DFT results

Crystal	Space group	System	Theory	Remark	Work function φ [eV]
ZrRhAs (010)	No. 62	3.9 Å slab	MS-B86bl	-	4.01
Co<sub>5</sub>Pt<sub>4</sub> (100)	No. 139	7.8 Å slab	HSE06	-	4.48
Y<sub>4</sub>Al<sub>2</sub>O (100)	No. 139	6.8 Å slab	LDA	-	3.11
Ca<sub>2</sub>Pd<sub>3</sub>	-	(110)-oriented slab, approximately 9 Å thick, with Sr on the outermost Ca sites	optPBE-vdW	-	3.38
ZrTaC2	Pmmn	(010) surface, 4.6 Å film	BLYP	-	2.77
CoNiCu<sub>3</sub>Al<sub>5</sub> (110)	No. 99	6.2 Å slab	r2SCAN	-	4.78
Ti<sub>2</sub>Ir<sub>3</sub>Sn<sub>2</sub> (11-20)	No. 160	11.0 Å slab	PBEsol	-	4.39
Ni3Sn-type La3Al	P63/mmc	(0001) surface, 10.7 Å film	r2SCAN	-	3.21
ZrPdSi (10-10)	No. 189	17.1 Å slab	PBEsol	-	3.34
YbNiGa (001)	No. 62	3.7 Å slab	HSE06	-	2.64
CaPd<sub>2</sub>InGa	-	(100)-oriented slab, ~9 Å thick, indexed on the ordered crystal's axes, outermost Ga replaced by Al	rev-vdW-DF2	-	4.04
La<sub>5</sub>CoAu<sub>2</sub> (100)	No. 55	9.0 Å slab	r2SCAN+rVV10	-	2.76
arsenopyrite-type FeAsSe (010)	-	11.6 Å slab	PBEsol	-	4.70
Ti<sub>3</sub>Mo<sub>2</sub>	-	(0001)-oriented slab, slab thickness ca. 9 Å, Miller indices {111} in the underlying cubic lattice, Nb substitution at the outermost Ti positions	HSE12s	-	3.67
Ti<sub>3</sub>Pd<sub>4</sub>In<sub>2</sub> (10-10)	No. 164	15.4 Å slab	HSE06	doubtful	4.14
ScHfIrCu	F-43m	(110) surface, 9.1 Å film	PBEsol	-	3.86
TaRh<sub>2</sub> (010)	No. 65	6.0 Å slab	MVS	-	4.76
BaMg<sub>2</sub>AgSi (100)	No. 107	6.8 Å slab	r2SCAN+SOC	-	3.43
Ti<sub>3</sub>Ru (010)	No. 63	17.7 Å slab	r2SCAN+rVV10+SOC	-	4.24
CoNiGe<sub>2</sub> (010)	No. 31	10.6 Å slab	r2SCAN	-	4.75
HfCu<sub>4</sub>Zn<sub>4</sub> (100)	No. 139	4.2 Å slab	r2SCAN	doubtful	4.45
FeIr2Rh	I4/mmm	(100) surface, 7.6 Å film	r2SCAN+rVV10	-	5.11
Pd2Ni	I4/mmm	(100) surface, 5.4 Å film	PBEsol	-	4.95
beta-Nb2C	P-31m	(10-10) surface, 6.2 Å film	rev-vdW-DF2	-	3.92